Computed values

| crystal | symmetry | system | functional | remark | result |
|---|---|---|---|---|---|
| Ni3ScB2 | Imma, No. 74 | neutral nickel-on-scandium antisite defect, 36-atom cell, from the pure elements | SOGGA11 | doubtful: it includes the strain energy of another functional's geometry | formation energy 0.94 eV |
| ZnZrSc2 | - | slab cut parallel to the (110) plane, about 9 Å thick (on the ordered crystal's own axes) | mTASK | - | work function 2.67 eV |
| Al4Cr3 | I4/mmm, No. 139 | neutral vacancy on the chromium sublattice (8-fold site), 35-atom cell | PBEsol+SOC | - | density of states within about 0.4 eV of the Fermi level 0.647 states/eV per atom; net spin moment of the cell 7.789 μB; largest spin moment on one atom 1.918 μB; largest orbital moment on one atom, in size 0.006 μB |
| VS | Pnma | (010) surface, 4.7 Å film | hybrid DFT (HSE06) | doubtful | largest spin moment on one atom 2.119 μB |
| CoLuH3(100) surface | Cmcm, No. 63 | 3.5 Å film | MACE-MPA-0 (machine-learned potential) | - | surface energy 1.14 J/m2 |
| Pd3Cu2In | Cmmm | - | hybrid DFT (HSE06) | - | density of states within about 0.4 eV of the Fermi level 0.213 states/eV per atom |
| V15Co | Cmmm | neutral V vacancy (site 2 of 7), 32-atom cell | DFT-PBEsol | - | density of states within about 0.4 eV of the Fermi level 1.456 states/eV per atom |
| InAsS3 | - | 2D slab | GW (G0W0@PBEsol) | - | computed widest gap near the Fermi level 1.885 eV; computed gap between filled and empty levels 1.885 eV |
| Mo2Ta5 | C2/m, No. 12 | - | PBEsol+DMFT | - | computed band gap 0.00 eV |
| Mg2Pt4Pd2B | - | (101) film, about 9 Å thick ({111} on the underlying cubic axes), with Cd for the outermost Mg | hybrid DFT (HSE06) | doubtful | density of states within about 0.2 eV of the Fermi level 0.311 states/eV per atom |
| Pt5Pd3Mo4 | C2, No. 5 | - | DFT (r2SCAN) | - | volume 15.0 Å³/atom |
| ordered Ba0.5Ca0.5B2F8 | C2/m, No. 12 | - | rev-vdW-DF2 | - | formation energy -3.26 eV/atom |
| Ba3Sr4O7 | Immm | Se substituting for O (site 4 of 4), 1 in 14 | hybrid DFT (HSE06) | - | computed widest gap near the Fermi level 3.571 eV; computed gap between filled and empty levels 3.571 eV |
| pyrite-type magnesium dioxide | - | lutetium dopant on a magnesium site, 1 in 16 | mBJ | - | net spin moment of the cell 1 μB; largest spin moment on one atom 0.102 μB |
| BiAuCa | Cmc21, No. 36 | neutral vacancy on the gold sublattice, 24-atom cell, from the pure elements | DFT-PBEsol | - | formation energy 0.46 eV |
| Co2Ni2Cu | P-3m1 | - | EAM (force field) | - | elastic constant C44 60.07 GPa; Poisson's ratio (Hill average) 0.310; longitudinal speed of sound in a polycrystal 5.377 km/s; transverse speed of sound in a polycrystal 2.820 km/s; elastic Debye temperature 419.9 K |
| LiFeSn2O6 | C2/c | - | r²SCAN+rVV10 | not the ground state | net magnetic moment 0.50 μB/atom |
| V2ScB6 | P6/mmm, No. 191 | neutral vacancy on the vanadium sublattice, 27-atom cell | DFT-PBEsol | - | density of states within about 0.4 eV of the Fermi level 0.231 states/eV per atom |
| HgTl2Br4(001) surface | C2/m, No. 12 | 7.4 Å film | DFT (LDA) | - | computed smallest direct gap 2.421 eV |
| Sn3Mg | I4/mmm, No. 139 | - | hybrid DFT (HSE06) | - | density of states within about 0.4 eV of the Fermi level 0.452 states/eV per atom |
| Co2PtCu2 | Immm | - | MACE-MPA-0 (machine-learned potential) | - | volume 12.4 Å³/atom |
| Al6Ni3Pt(11-20) surface | P3m1, No. 156 | 6.1 Å film | SG4 | doubtful: it includes the strain energy of another functional's geometry | surface energy 1.87 J/m2 |
| ZnPd5Nb | P4/mmm, No. 123 | neutral vacancy on the zinc sublattice, 28-atom cell, from the pure elements | DFT (r2SCAN) | - | formation energy 2.54 eV |
| Fe2RuCaBa2O9 | P-3m1, No. 164 | - | DFT-PBEsol | doubtful: the cell and its end members may not have kept one structure | energy of mixing from Ba3RuFe2O9 and Ca3RuFe2O9 in the P-3m1 structure 8.598 meV/atom |